Computed values

## the aqueous oxidation of the Si-Ge bond of SiH(GeH3)(OH)-GeH3 (a cluster model of SiGe) by peracetic acid with HF, 3 further explicit waters, etchant at 1 mol/L, its parts already together, multistep oxidation
B3LYP-D4/C-PCM results
remark: this method missed its lab check; ωB97M-V's barriers for Ge and SiGe are far above those from measured etch rates
increase in Gibbs energy at 25 °C across the pair of points setting the barrier in ωB97M-V: 66.6 kJ mol⁻¹

## *SiH₃CH₃ decomposition to *CH₃ + *SiH₃ over the Si-terminated (10-12) facet of TaSi₂ already covered by 6.5 I adatoms per nm², 1.53 nm² cell
harmonic transition-state theory on rev-vdW-DF2 results
remark: this method missed its lab check on clean surfaces' barriers; the barrier may be far too high, as the path may not begin at the reactant's lowest pose; the surface itself rearranges; the search may have missed a lower arrangement of the layer; only an estimate, as no saddle converged
log10 of the unblocked reaction probability per gas-surface encounter at 300 °C (no blocking by the layer): -19.3

## reaction Ir(CH2CHCHCH2)(Cp)* → Ir(CH2CHCCH2)(Cp)* + H* on Ir(211) precovered with 7.7 CO per nm², 1.82 nm² cell
optB88-vdW//rev-vdW-DF2 results
remark: the same calculation in rev-vdW-DF2 missed its lab check on clean surfaces' barriers
barrier height from the adsorbed reactant to the transition state: 0.99 eV
transition-state energy relative to the gas-phase reactant: -1.96 eV

## amorphous SiO₂ slab bearing 4.1 OH per square nanometer of surface, band of the O-C stretch of CH3 bonded to O (3 modes per cell) at the reacting site after the step O-H* + Si(nPr)(OMe)3 → O-Si(nPr)(OMe)2* + MeOH, 1.5 nm² cell
rev-vdW-DF2 results
remark: such values missed their lab check in r2SCAN+rVV10; one small patch, and a learned potential made the glass; the product may have lower forms
mean harmonic wavenumber weighted by IR intensity: 1062 1/cm

## gaseous InH2(NMe2), name: (dimethylamido)dihydridoindium
binary-encounter-Bethe (BEB) theory on Hartree-Fock orbitals with an ωB97M-V threshold results
remark: this method missed its lab check
maximum total electron ionization cross section σ_max: 12.9 Å²

## perovskite PbTiO3, (111) film at 0% biaxial strain, space group Cm
r2SCAN+rVV10 results
remark: not checked against measurements
effective coordination number of Ti: 5.1
maximum deviation of titanium from its ideal crystallographic position: 0.27 Å
maximum deviation of oxygen from its ideal crystallographic position: 0.02 Å

## a single Nb adatom at a close-packed step of Rh(100)
DFT-PBEsol results
first-neighbor distance to Rh at the foot of the step: 2.45 Å
Bader partial charge at the base of the step: 1.14 e
magnitude of the Hirshfeld spin moment at the step's foot: 0.00 μB

## the reaction SiH2I2* → SiHI2* + H* on Si-terminated MnP-type RhSi(011) (axes b < a < c) precovered with 4.4 PF3 per nm², 1.58 nm² cell
r2SCAN+rVV10//rev-vdW-DF2 results
remark: the same calculation in rev-vdW-DF2 missed its lab check on clean surfaces' barriers; it binds differently on the clean surface; the clean surface's value is doubtful
ΔΔE_TS (covered − clean, each vs. gas phase): 0.98 eV

## clean (110)-oriented InP surface, O atom (bonded to Mo, and to In of the surface; one of 2 alike) of intact adsorbed MoO2Cl2, coverage 0.68 per nm²
r2SCAN ΔSCF on r2SCAN+rVV10 geometries results
remark: its lab check passed, but had no case like this; less sure, as electrons probably drifted into a level that the hole pulls down
O 1s core-level binding energy (CLBE, from the surface's pre-adsorption vacuum level, aligned to one measured peak): 535.79 eV

## hydroxylated m-HfO₂(-111) with 2.3 terminal and 2.3 bridging OH per nm², reaction O-H* + O-AlMe2* → (O)2AlMe* + CH4 (later ligand exchange; following O-H* + AlMe3 → O-AlMe2* + CH4; the grafted Al is bonded to one O and one OH of the surface), 1.31 nm² cell
transition-state theory on r2SCAN+rVV10 results
remark: this method missed its lab check on barriers
barrier-crossing rate constant at 100 °C expressed as log10(k/s⁻¹): -2.8
barrier-crossing rate constant at 200 °C expressed as log10(k/s⁻¹): 0.6
barrier-crossing rate constant at 300 °C expressed as log10(k/s⁻¹): 2.8
barrier-crossing rate constant at 400 °C expressed as log10(k/s⁻¹): 4.4

## NH3 adsorbed on Mo(321) precovered with 1.2 PhEt per nm², 1.67 nm² cell, PhEt: ethylbenzene
RPBE//rev-vdW-DF2 results
remark: the same calculation in rev-vdW-DF2 missed its lab check on clean surfaces; the clean surface's cell may differ in width
adsorption energy relative to that on the clean surface (positive = destabilized): 0.18 eV

## amorphous 2:1:3 indium-gallium-zinc oxide, Zn atom (bonded to 4 O; 2.49 Å from the defect) at an O vacancy (charge 0; the missing O was bonded to 1 In and 2 Zn; nearest metals Zn at 1.2 Å, In at 1.8 Å, Zn at 2.5 Å, Zn at 3.3 Å and Zn at 3.3 Å)
DFT-r2SCAN results
remark: such values missed their lab check; a learned potential made the glass; the sign means little, as η is near 1
C_Q(⁶⁷Zn): 25.5 MHz
EFG asymmetry parameter η: 0.90

## hydroxylated α-Al2O3(0001), with 5.1 terminal OH and 5.1 bridging OH per nm², C atom (bonded to 2 C and N) of intact adsorbed aniline, coverage 0.73 per nm²
r2SCAN ΔSCF on r2SCAN+rVV10 geometries results
remark: at best metastable, as a reacted form is lower; a bond of the surface opens
C 1s core-level binding energy (CLBE, from the surface's pre-adsorption vacuum level, aligned to one measured peak): 292.25 eV

## Ga3AlP4 (P-43m), interstitial Fe, an ordered alloy, with the pure elements as reservoirs
r2SCAN with HSE06 band edges results
remark: a lower state may be missing; not checked against measurements
defect formation energy E^f for a mid-gap Fermi level: 2.33 eV
preferred defect charge q with the electron chemical potential at mid-gap: 1 e

## CHC on (110)-oriented tetragonal MoSi₂ with a mixed Mo/Si terminating layer
rev-vdW-DF2 results
shortest C–Mo bond length between adsorbate and surface: 1.98 Å
shortest C–Si bond length between adsorbate and surface: 2.11 Å
C–C bond length in the adsorbate: 1.41 Å
C–H bond length in the adsorbate: 1.10 Å

## Ta4N5 (I4/m), dissolved La, rich limits set by the pure elements or spontaneous vacancies, ignoring other compounds
PBEsol on r2SCAN geometries results
remark: not checked against measurements; this route is in doubt
activation energy for interstitial diffusion at equilibrium under Ta-rich conditions, referenced to the most stable site: 5.37 eV
activation energy for interstitial diffusion at equilibrium under N-rich conditions, referenced to the most stable site: 7.94 eV

## hydroxylated MgO(111) substrate with 13.1 × 10¹⁴ bridging OH groups/cm², Si atom (in SiH2; bonded to 2 H, and to 2 O of the surface) of reacted SiH2Cl2 (split into SiH2 (on O) and 2 × Cl (with no bond to the surface)), coverage 1.09 per nm²
r2SCAN ΔSCF on r2SCAN+rVV10 geometries results
remark: its lab check passed, but had no case like this; other products may be lower
Si 2p3/2 core-level binding energy (CLBE, from the surface's pre-adsorption vacuum level, aligned to one measured peak): 104.76 eV

## rutile tin dioxide (P4₂/mnm), (Ga_Sn–Nb_Sn) defect complex, charge +1, spin 1/2, about Cs symmetry, nucleus: Sn with 6 O at 2.06 to 2.07 Å, 4.67 Å from the atom with the most spin
DD-PBE0 on HSE06 geometries results
integrated spin magnetization in the atom's Voronoi volume: 0.000 electrons

## 4H-SiC(0001) with a monolayer of H (one on each outermost Si atom), etch step (*C)Si(OH)3 + H2O(g) + H2O(g) → *CH + H2O(g) + Si(OH)4(g) (H2O breaking the last Si-C back bond, with a second H2O as the proton's relay; once the site has reacted with 2 H2O), 0.98 nm² cell
r2SCAN+rVV10 results
remark: on the hexagonally stacked one of this polytype's two terraces
computed HOMO–LUMO gap of the thin slab before the step, including surface states: 2.81 eV

## β-Si₃N₄(10-10) slab capped with 4.5 NH₂/nm² and 4.5 NH/nm², etch step (*N)Si(OH)3 + H2O(g) + H2O(g) → *NH + H2O(g) + Si(OH)4(g) (H2O breaking the last Si-N back bond, with a second H2O as the proton's relay; once the site has reacted with 2 H2O; the site also has a dative bond to *NH2), 1.32 nm² cell
HSE06-D3(BJ)//r2SCAN+rVV10 with a ωB97M-V cluster correction results
remark: not checked against measurements
total adsorption energy of the two co-adsorbed reactants (negative for exothermic adsorption): -1.30 eV
reaction energy ΔEr (free reactants → free products): -0.14 eV
reaction energy before product desorption (relative to isolated reactants): -1.69 eV
combined desorption energy of the two volatile products: 1.55 eV

## a (111) superlattice of perovskite BaTiO3 and BaSnO3, 3 and 1 cation planes in turn, stress-free, space group C2
DFT-PBEsol results
remark: not checked against measurements
lowest zone-center optical phonon frequency of the 40-atom cell without LO-TO splitting: 44 1/cm
highest long-wavelength optical phonon frequency (40-atom cell, no longitudinal-transverse splitting): 757 1/cm

## fluorinated (10-10)-oriented wurtzite ZnO, fluorine areal density 11.9×10¹⁴ cm⁻², ligand transfer F* + B(NMe2)3 → NMe2* + BF(NMe2)2, which hands NMe2 to a top Zn atom (originally bonded to 4 F and 1 O), 1.34 nm² cell
r2SCAN+rVV10 results
remark: not checked against measurements; the surface is metastable, as it has a lower form
reaction energy with the surface in its lowest-energy configuration found, separated reactants to separated products: -0.77 eV

## SiH2(NHtBu)2 adsorbed on hydroxylated bixbyite In2O3(111), with 3.4 bridging OH per nm², coverage 0.56 per nm², intact
r2SCAN+rVV10 results
remark: not checked against measurements; at best metastable, as a reacted form is lower in r2SCAN+rVV10
adsorption energy (negative if bound): -1.91 eV

## gallium nitride, Rh_Ga, charge +1, spin 1/2, about C1 symmetry, nucleus: Ga with 4 N at 1.94 to 1.99 Å, 3.24 Å from the atom with the most spin
DFT-HSE06 results
remark: the isotropic part lacks core polarization
smallest-magnitude principal value of the ⁶⁹Ga hyperfine tensor: 23.0 MHz
⁶⁹Ga principal hyperfine coupling constant (second largest in magnitude): 23.6 MHz
largest-magnitude principal value of the ⁶⁹Ga hyperfine tensor: 30.5 MHz

## hafnium silicate (I4₁/amd), (Al_Si–Al_Si) defect complex, charge -1, spin 1/2, about Cs symmetry, nucleus: O with 1 Si at 1.63 Å and 2 Hf at 2.11 to 2.30 Å, 2.79 Å from the atom with the most spin, mean of 2 alike
DFT-HSE06 results
remark: this charge is never the stable one
smallest-magnitude principal value of the ¹⁷O hyperfine tensor: 0.43 MHz
principal component of A(¹⁷O) with the second-largest magnitude: 0.56 MHz
¹⁷O principal hyperfine coupling constant (largest in magnitude): -15.2 MHz
core spin-polarisation contribution to A_iso(¹⁷O): 4.13 MHz

## a Si dangling bond (backed by two C and one O) near the interface of SiO2 on 3C-SiC(001), 0.7 Å into the 3C-SiC from interface 1
TASK results
remark: one site in one model; one charge is only metastable; the same calculation in HSE06 failed its lab check
transition level above valence band of 3C-SiC (0/-1): 2.85 eV

## amorphous 2:3:1 indium-gallium-zinc oxide, O atom (bonded to 3 In; to 4 In without the defect; 3.41 Å from the defect) at an O vacancy (charge 0; the missing O was bonded to 1 In and 2 Ga; nearest metals Ga at 1.6 Å, In at 1.7 Å, Ga at 2.8 Å, Ga at 3.2 Å and Ga at 3.6 Å)
HSE06 on r2SCAN geometries results
remark: such values missed their lab check; a learned potential made the glass; includes a lasting rearrangement of the glass
¹⁷O quadrupolar coupling constant C_Q: 2.11 MHz

## wurtzite BeO (P63mc), Ga migration by the interstitial mechanism, path: the lowest for long-range travel within one plane, charge +3
DFT-HSE06 results
remark: not checked against measurements
migration energy ΔEm: 2.17 eV
activation volume for migration (positive when the barrier increases with pressure): 2.3 Å³
rate of change of the diffusion barrier with equibiaxial tensile strain in the (001) plane: -15 meV/%
minimum strain derivative of the migration barrier over orientations, uniaxial stress along [100] (tensile strain positive): -16 meV/%
largest (most positive) strain coefficient of the migration energy among orientations, under uniaxial tension along [100]: 14 meV/%

## MFM capacitor at V = 0 (film: Pca21 Hf₀.₅Zr₀.₅O₂ (001), both electrodes: W (110)), 8 cation planes thick, ordered alloy, bcc W strained to fit the film, abrupt single-domain model, polarization counted from cubic fluorite, with Ta in place of all the outermost cations and 1/2 O added for each outermost cation at its top interface, polarized toward the top interface
TASK on r2SCAN+rVV10 geometries results
remark: not checked against measurements
electric field across the film thickness (negative when opposing the polarisation): -1.1 MV/cm

## Si0.5Ge0.5(100)-(2×1), with one F on each dimer atom, etch step F2(g) → F (on a further Si) + F (on the site's own Si), with the surface's Ge-Si and Si-Ge parted (the first reaction of F2 near the Si-Si back bond of (*Ge)(*Si)SiF2; once the site has reacted with 1 F2), at a site with one Si that starts bonded to F at 1.59, F at 1.59, Si at 2.34 and Ge at 2.38 Å, 1.22 nm² cell
r2SCAN+rVV10 results
remark: its k-points omit Γ, so the gap may be too wide; one random arrangement of the alloy
energy of the highest occupied state of the initial slab, referenced to vacuum: -7.05 eV
slab LUMO energy vs. vacuum before the reaction step: -5.58 eV

## MoCl₅ on fluorinated anatase TiO₂(101), 5.2 terminal + 5.2 bridging F per nm², coverage 0.86 per nm², intact
rev-vdW-DF2//r2SCAN+rVV10 results
remark: not checked against measurements; the gap nearly closes, so it's sensitive to the cell and method
adsorption energy (negative if bound): -0.56 eV

## cubic yttrium oxide, (v_O–v_Y) defect complex, charge -2, spin 1/2, on the Y site with 6 O at a mean 2.28 Å, about C1 symmetry, nucleus: O with 4 Y at 2.25 to 2.35 Å, 2.35 Å from the atom with the most spin
r2SCAN on HSE06 geometries results
¹⁷O NQCC: 0.56 MHz
integrated spin magnetization in the atom's Voronoi volume: 0.043 electrons